Calculated properties

| Formula | System | Functional | Remark | Result |
|---|---|---|---|---|
| an isolated pair of neutral Sn and Hf atoms | lowest electronic state found, relative to the separate atoms | scalar-relativistic CCSD(T) | not checked against measurements; lacks spin-orbit coupling, which matters here | interaction energy (1.8 Å apart) 8.627 eV; interaction energy (2 Å apart) 2.192 eV; interaction energy (2.2 Å apart) -0.808 eV; interaction energy (2.4 Å apart) -2.008 eV |
| Ne + Cu system (two neutral atoms in free space) | lowest electronic state found, relative to the separate atoms | scalar-relativistic MP2 | not checked against measurements | interaction energy (0.45 Å apart) 774.0 eV; interaction energy (0.5 Å apart) 561.6 eV; interaction energy (0.6 Å apart) 316.2 eV; interaction energy (0.7 Å apart) 190.7 eV; interaction energy (0.8 Å apart) 119.0 eV; interaction energy (0.9 Å apart) 73.17 eV |
| single gas-phase pair of neutral Mg atoms | lowest electronic state found, relative to the separate atoms | scalar-relativistic ωB97M-V | not checked against measurements | interaction energy (0.1 Å apart) 10774.5 eV; interaction energy (0.125 Å apart) 7569.6 eV; interaction energy (0.15 Å apart) 5598.8 eV; interaction energy (0.2 Å apart) 3347.9 eV; interaction energy (0.25 Å apart) 2126.8 eV; interaction energy (0.3 Å apart) 1409.5 eV |
| an isolated pair of neutral Rb and Au atoms | lowest electronic state found, relative to the separate atoms | scalar-relativistic Hartree-Fock | not checked against measurements | interaction energy (0.8 Å apart) 651.9 eV; interaction energy (0.9 Å apart) 400.7 eV; interaction energy (1 Å apart) 249.8 eV; interaction energy (1.1 Å apart) 158.8 eV; interaction energy (1.2 Å apart) 103.0 eV; interaction energy (1.3 Å apart) 67.82 eV |
| an isolated pair of neutral Tc and Bi atoms | lowest electronic state found, relative to the separate atoms | scalar-relativistic MP2 | not checked against measurements | interaction energy (0.5 Å apart) 4058.6 eV; interaction energy (0.6 Å apart) 2260.0 eV; interaction energy (0.7 Å apart) 1314.7 eV; interaction energy (0.8 Å apart) 780.4 eV; interaction energy (0.9 Å apart) 480.1 eV; interaction energy (1 Å apart) 306.7 eV |
| an isolated pair of neutral Ge and La atoms | lowest electronic state found, relative to the separate atoms | scalar-relativistic LDA | not checked against measurements | interaction energy (0.3 Å apart) 10507.3 eV; interaction energy (0.35 Å apart) 7116.2 eV; interaction energy (0.4 Å apart) 4911.4 eV; interaction energy (0.45 Å apart) 3443.3 eV; interaction energy (0.5 Å apart) 2496.3 eV; interaction energy (0.6 Å apart) 1407.5 eV |
| Lu + Ir system (two neutral atoms in free space) | lowest electronic state found, relative to the separate atoms | scalar-relativistic LDA | not checked against measurements; lacks spin-orbit coupling, which matters here | interaction energy (1.1 Å apart) 155.0 eV; interaction energy (1.2 Å apart) 91.43 eV; interaction energy (1.3 Å apart) 52.68 eV; interaction energy (1.4 Å apart) 28.78 eV; interaction energy (1.5 Å apart) 14.00 eV; interaction energy (1.6 Å apart) 4.917 eV |
| Pd + Tl system (two neutral atoms in free space) | lowest electronic state found, relative to the separate atoms | scalar-relativistic PBE0 | not checked against measurements; lacks spin-orbit coupling, which matters here | interaction energy (1.8 Å apart) 7.529 eV; interaction energy (2 Å apart) 1.412 eV; interaction energy (2.2 Å apart) -0.998 eV; interaction energy (2.4 Å apart) -1.799 eV |
| Na + Au system (two neutral atoms in free space) | lowest electronic state found, relative to the separate atoms | scalar-relativistic MP2 | not checked against measurements; less sure, as one determinant describes the pair poorly | interaction energy (1.3 Å apart) 28.92 eV |
| an isolated pair of neutral C and Sn atoms | lowest electronic state found, relative to the separate atoms | scalar-relativistic ωB97M-V | not checked against measurements | interaction energy (1 Å apart) 49.11 eV; interaction energy (1.1 Å apart) 30.71 eV; interaction energy (1.2 Å apart) 18.69 eV; interaction energy (1.3 Å apart) 10.72 eV; interaction energy (1.4 Å apart) 5.500 eV; interaction energy (1.5 Å apart) 2.164 eV |
| Zn + Sn system (two neutral atoms in free space) | lowest electronic state found, relative to the separate atoms | scalar-relativistic r²SCAN | not checked against measurements | interaction energy (1.3 Å apart) 42.15 eV; interaction energy (1.4 Å apart) 27.07 eV; interaction energy (1.5 Å apart) 17.40 eV; interaction energy (1.6 Å apart) 11.09 eV; interaction energy (1.8 Å apart) 4.134 eV; interaction energy (2 Å apart) 1.042 eV |
| Ga + Se system (two neutral atoms in free space) | lowest electronic state found, relative to the separate atoms | scalar-relativistic Hartree-Fock | not checked against measurements | interaction energy (1.2 Å apart) 44.80 eV; interaction energy (1.3 Å apart) 28.65 eV; interaction energy (1.4 Å apart) 17.89 eV; interaction energy (1.5 Å apart) 10.66 eV; interaction energy (1.6 Å apart) 5.821 eV; interaction energy (1.8 Å apart) 0.624 eV |
| He + Pd system (two neutral atoms in free space) | lowest electronic state found, relative to the separate atoms | scalar-relativistic ωB97M-V | not checked against measurements | interaction energy (0.07 Å apart) 10770.0 eV; interaction energy (0.1 Å apart) 6256.6 eV; interaction energy (0.125 Å apart) 4314.7 eV; interaction energy (0.15 Å apart) 3126.5 eV; interaction energy (0.2 Å apart) 1837.5 eV; interaction energy (0.25 Å apart) 1193.9 eV |
| single gas-phase pair of neutral Kr atoms | lowest electronic state found, relative to the separate atoms | scalar-relativistic MP2 | the same calculation in r2SCAN missed its lab check on noble gases' repulsion below 80 eV | interaction energy (2 Å apart) 8.538 eV; interaction energy (2.2 Å apart) 4.625 eV; interaction energy (2.4 Å apart) 2.441 eV; interaction energy (2.6 Å apart) 1.251 eV; interaction energy (2.8 Å apart) 0.618 eV; interaction energy (3 Å apart) 0.290 eV |
| Fe + La system (two neutral atoms in free space) | lowest electronic state found, relative to the separate atoms | scalar-relativistic r²SCAN | not checked against measurements; r2SCAN's free La atom has a configuration that isn't the lowest in CCSD(T) | interaction energy (1 Å apart) 131.7 eV; interaction energy (1.1 Å apart) 76.91 eV; interaction energy (1.2 Å apart) 44.51 eV; interaction energy (1.3 Å apart) 24.92 eV; interaction energy (1.4 Å apart) 12.88 eV; interaction energy (1.5 Å apart) 5.541 eV |
| Br + Cs system (two neutral atoms in free space) | lowest electronic state found, relative to the separate atoms | scalar-relativistic ωB97M-V | not checked against measurements | interaction energy (0.7 Å apart) 955.2 eV; interaction energy (0.8 Å apart) 582.5 eV; interaction energy (0.9 Å apart) 370.1 eV; interaction energy (1 Å apart) 246.2 eV; interaction energy (1.1 Å apart) 169.0 eV; interaction energy (1.2 Å apart) 117.9 eV |
| Kr + Tc system (two neutral atoms in free space) | lowest electronic state found, relative to the separate atoms | scalar-relativistic PBE0 | not checked against measurements | interaction energy (0.3 Å apart) 9574.6 eV; interaction energy (0.35 Å apart) 6400.9 eV; interaction energy (0.4 Å apart) 4504.1 eV; interaction energy (0.45 Å apart) 3254.7 eV; interaction energy (0.5 Å apart) 2320.2 eV; interaction energy (0.6 Å apart) 1262.4 eV |
| Si + Ar system (two neutral atoms in free space) | lowest electronic state found, relative to the separate atoms | scalar-relativistic ωB97M-V | not checked against measurements | interaction energy (1 Å apart) 80.02 eV; interaction energy (1.1 Å apart) 53.49 eV; interaction energy (1.2 Å apart) 35.31 eV; interaction energy (1.3 Å apart) 23.26 eV; interaction energy (1.4 Å apart) 15.39 eV; interaction energy (1.5 Å apart) 10.25 eV |
| an isolated pair of neutral Mn and Cu atoms | lowest electronic state found, relative to the separate atoms | scalar-relativistic CCSD(T) | not checked against measurements | interaction energy (1.6 Å apart) 4.841 eV; interaction energy (1.8 Å apart) 1.339 eV; interaction energy (2 Å apart) -0.218 eV; interaction energy (2.2 Å apart) -0.849 eV |
| Ca + Y system (two neutral atoms in free space) | lowest electronic state found, relative to the separate atoms | scalar-relativistic r²SCAN | not checked against measurements | interaction energy (2 Å apart) 3.077 eV; interaction energy (2.2 Å apart) 1.404 eV; interaction energy (2.4 Å apart) 0.535 eV; interaction energy (2.6 Å apart) -0.028 eV; interaction energy (2.8 Å apart) -0.432 eV |
| He + Sc system (two neutral atoms in free space) | lowest electronic state found, relative to the separate atoms | scalar-relativistic Hartree-Fock | not checked against measurements | interaction energy (3.25 Å apart) 0.112 eV; interaction energy (3.5 Å apart) 0.071 eV |
| Na + Y system (two neutral atoms in free space) | lowest electronic state found, relative to the separate atoms | scalar-relativistic MP2 | not checked against measurements | interaction energy (2.2 Å apart) 2.023 eV; interaction energy (2.4 Å apart) 1.306 eV; interaction energy (2.6 Å apart) 0.900 eV; interaction energy (2.8 Å apart) 0.340 eV; interaction energy (3 Å apart) 0.081 eV |
| an isolated pair of neutral P and Rh atoms | lowest electronic state found, relative to the separate atoms | scalar-relativistic r²SCAN | not checked against measurements | interaction energy (1.8 Å apart) -2.518 eV; interaction energy (2 Å apart) -3.126 eV |
| an isolated pair of neutral Tc and Hg atoms | lowest electronic state found, relative to the separate atoms | scalar-relativistic CCSD(T) | not checked against measurements | interaction energy (1.5 Å apart) 35.92 eV; interaction energy (1.6 Å apart) 24.88 eV; interaction energy (1.8 Å apart) 11.52 eV; interaction energy (2 Å apart) 5.196 eV; interaction energy (2.2 Å apart) 2.153 eV; interaction energy (2.4 Å apart) 0.851 eV |